## Hf5NbAu2 in P-4m2
PET-OMAD-S (machine-learned potential) results
v$_{t}$ (polycrystal): 2.112 km/s
Debye temperature from elastic constants: 261.5 K

## wurtzite GeSi in P6$_{3}$mc, +3.6% shear strain between [11-20] and [0001]
r²SCAN results
lowest q = 0 optical phonon frequency ν$_{opt}$ (minus sign if imaginary): 77.16 cm⁻¹

## cubic intermetallic ZrWV$_{4}$ in F$\bar{4}$3m
TPSS results
density of states N(E) averaged over approximately E$_{F}$ ± 0.2 eV: 1.493 states/eV per atom

## tetragonal intermetallic SrTi$_{2}$Ir$_{3}$ in P4/mmm, on the lattice of LaTi2Ir3
vdW-DF results
density of states N(E) averaged over approximately E$_{F}$ ± 0.2 eV: 0.598 states/eV per atom

## trigonal Cd$_{2}$MgS$_{2}$Te in P3m1
SevenNet-l3i5 (machine-learned potential) results
G$_{VRH}$: 15.30 GPa
E$_{VRH}$: 41.18 GPa
elastic stiffness constant C$_{11}$: 67.69 GPa
elastic stiffness constant C$_{12}$: 33.99 GPa
elastic stiffness constant C$_{13}$: 30.76 GPa
elastic stiffness constant C$_{33}$: 74.60 GPa

## trigonal As$_{3}$I$_{4}$PTe$_{4}$ in P3m1, +0.8% uniaxial strain along [1-100]
rVV10 results
remark: without LO-TO splitting
ω$_{max}$(Γ): 238 cm⁻¹

## monoclinic magnesium zinc oxide Mg$_{3}$Zn$_{2}$O$_{5}$ in C2/m, +0.75% biaxial strain in the (010) plane
MGGAC results
calculated lowest direct bandgap: 3.799 eV

## rhombohedral magnesium silicofluoride in R$\bar{3}$
PBEsol results
enthalpy of formation: -3.36 eV atom⁻¹

## BiSb3Se4Te2 in Cm
MACE-MPA-0 (machine-learned potential) results
remark: doubtful: it includes the strain energy of another functional's geometry
enthalpy of formation: -0.26 eV atom⁻¹

## tetragonal intermetallic RuPt$_{2}$Li in P4/mmm, on the lattice of RuPt2Au
HSE06 results
calculated electronic band gap: 0.00 eV

## tetragonal tin telluride SnTe$_{3}$ in P4/mmm
r2SCAN+SOC results
calculated electronic band gap: 0.00 eV

## rhombohedral magnesium cadmium mercury selenide MgCdHg$_{3}$Se$_{5}$ in R3m
r²SCAN results
crystallographic density D$_{x}$: 6.548 g/cm³
average nearest-neighbor distance ⟨d$_{NN}$⟩: 2.642 Å
cell parameter a: 4.340 Å
lattice constant c: 52.85 Å
mean distance d$_{avg}$ of the 4 nearest atoms from the Se site: 2.654 Å

## rhombohedral silver tantalum chloride AgTaCl$_{6}$ in R$\bar{3}$
PBEsol results
enthalpy of formation: -1.16 eV atom⁻¹

## orthorhombic intermetallic W$_{2}$CoPt in Pmm2
r²SCAN results
bulk resistivity at room temperature: 13.0 μΩ·cm

## tetragonal cadmium germanium nitride in I$\bar{4}$2d
r²SCAN results
crystallographic density D$_{x}$: 6.778 g/cm³
average nearest-neighbor distance ⟨d$_{NN}$⟩: 1.964 Å
cell parameter a: 4.920 Å
lattice constant c: 8.624 Å
mean distance d$_{avg}$ of the 4 nearest atoms from the Cd site: 2.266 Å

## tetragonal lanthanum orthoniobate in I4$_{1}$/a
HSE06+BSE results
remark: doubtful
binding energy E$_{b}$ of the lowest-energy direct exciton: 0.902 eV
excitation energy of the lowest-lying bright excitonic state: 5.168 eV
refractive index at 589 nm including excitonic effects: 2.164
measured: LaNbO4 (C2/c): refractive index = 2.105 (at 589 nm, middle principal value)